DFT results

## a-InGaZnO4 model prepared by cooling at 3 K/ps, In atom (neighbours O at 2.09, 2.11, 2.13, 2.18 and 2.23 Å; nearest metal Zn at 2.97 Å; 2.16 Å from the defect) at an O vacancy with one H 2.5 Å away (charge 0; as H on metal; the missing O was bonded to 3 In; the metals nearest to the vacant site are In at 2.1 Å, In at 2.1 Å, In at 2.2 Å, Zn at 2.9 Å and Ga at 3.5 Å)
DFT (r2SCAN) results
remark: a learned potential made the glass; it may ionize in a larger cell; this form is never the stable one in HSE06
local s spin magnetization inside the PAW sphere: 0.031 electrons
on-site p spin magnetisation within the PAW radius: 0.028 electrons
local d spin magnetization in the PAW sphere: 0.007 electrons

## amorphous oxide of Ga and Zn in the atomic ratio 1:5, H atom (neighbours Zn at 1.68 Å (which has 3 O), Zn at 1.70 Å (3 O); nearest O at 2.52 and 2.62 Å) at an O vacancy with one H 3.4 Å away (charge 0; as H on metal; the missing O was bonded to 1 Ga and 3 Zn; the metals nearest to the vacant site are Ga at 1.6 Å, Zn at 1.9 Å, Zn at 2.4 Å, Zn at 2.5 Å and Zn at 3.3 Å)
HSE06 on r²SCAN geometries results
remark: a learned potential made the glass; the structure isn't a minimum in HSE06; this form is never the stable one in HSE06
local s spin magnetization inside the PAW sphere: 0.001 electrons

## amorphous oxide of Ga and Zn in the atomic ratio 1:1, Ga atom (neighbours O at 1.82, 1.82, 1.86 and 1.91 Å; nearest metal Zn at 3.08 Å; 4.43 Å from the defect) at an O vacancy (charge +1; the missing O was bonded to 2 Ga and 1 Zn; nearest metals Ga at 1.6 Å, Ga at 2.0 Å, Zn at 2.4 Å, Zn at 3.1 Å and Zn at 3.2 Å)
LAK on r²SCAN geometries results
remark: a learned potential made the glass; this form is never the stable one in HSE06
local s spin magnetization inside the PAW sphere: 0.002 electrons
on-site p spin magnetisation within the PAW radius: 0.003 electrons
local d spin magnetization in the PAW sphere: 0.001 electrons

## amorphous oxide of Ga and Zn in the atomic ratio 2:1, Ga atom (neighbours O at 1.83, 1.84, 1.91, 1.92 and 2.32 Å; nearest metal Zn at 3.08 Å; 4.8 Å from the defect) at an O vacancy holding one H (charge 0; as H on metal; the missing O was bonded to 2 Ga and 2 Zn; nearest metals Zn at 1.9 Å, Ga at 2.0 Å, Zn at 2.4 Å, Ga at 2.4 Å and Zn at 3.4 Å)
HSE06 on r²SCAN geometries results
remark: a learned potential made the glass; it may ionize in a larger cell; this form is never the stable one in HSE06
local s spin magnetization inside the PAW sphere: 0.006 electrons
on-site p spin magnetisation within the PAW radius: 0.005 electrons
local d spin magnetization in the PAW sphere: 0.001 electrons

## amorphous Ga2O3, O atom (neighbours Ga at 1.86 Å (which has 4 O), Ga at 1.88 Å (4 O), Ga at 1.92 Å (2 O); 2.72 Å from the defect) at an O vacancy with one H 2.1 Å away (charge 0; as H on metal; the missing O was bonded to 2 Ga; the metals nearest to the vacant site are Ga at 1.2 Å, Ga at 2.2 Å, Ga at 3.2 Å, Ga at 3.5 Å and Ga at 3.5 Å)
LAK on r²SCAN geometries results
remark: a learned potential made the glass; this form is never the stable one in HSE06
local s spin magnetization inside the PAW sphere: 0.006 electrons
on-site p spin magnetisation within the PAW radius: 0.026 electrons

## amorphous oxide of In and Ga in the atomic ratio 1:2, Ga atom (neighbours O at 1.82, 1.86, 1.88 and 1.89 Å; nearest metal Ga at 3.04 Å; 2.93 Å from the defect) at an O vacancy with one H 3.7 Å away (charge 0; as H on metal; the missing O was bonded to 3 Ga; the metals nearest to the vacant site are Ga at 1.7 Å, In at 2.2 Å, In at 2.3 Å, In at 3.0 Å and Ga at 3.4 Å)
DFT (r2SCAN) results
remark: a learned potential made the glass; this form is never the stable one in HSE06
local s spin magnetization inside the PAW sphere: 0.005 electrons
on-site p spin magnetisation within the PAW radius: 0.005 electrons
local d spin magnetization in the PAW sphere: 0.001 electrons

## amorphous oxide of Ga and Zn in the atomic ratio 5:1, Ga atom (neighbours O at 1.87, 1.94, 1.98 and 2.08 Å; H at 1.65 Å; nearest metal Ga at 2.98 Å; 1.65 Å from the defect) at an O vacancy holding one H (charge 0; as H on metal; the missing O was bonded to 3 Ga; nearest metals Ga at 1.8 Å, Ga at 1.9 Å, Ga at 2.5 Å, Ga at 3.0 Å and Zn at 3.0 Å)
HSE06 on r²SCAN geometries results
remark: a learned potential made the glass; this form is never the stable one in HSE06
local s spin magnetization inside the PAW sphere: 0.023 electrons
on-site p spin magnetisation within the PAW radius: 0.021 electrons
local d spin magnetization in the PAW sphere: 0.005 electrons

## amorphous InGaZnO_x (In/Ga/Zn molar ratio 2/3/1), O atom (neighbours Zn at 1.87 Å (which has 3 O), In at 2.15 Å (5 O), In at 2.20 Å (6 O); 2.97 Å from the defect) at an O vacancy with one H 3.0 Å away (charge 0; as H on metal; the missing O was bonded to 2 Ga and 1 Zn; the metals nearest to the vacant site are Zn at 2.1 Å, In at 2.1 Å, In at 2.5 Å, Ga at 3.2 Å and Ga at 3.6 Å)
LAK on r²SCAN geometries results
remark: a learned potential made the glass; this form is never the stable one in HSE06
local s spin magnetization inside the PAW sphere: 0.011 electrons
on-site p spin magnetisation within the PAW radius: 0.099 electrons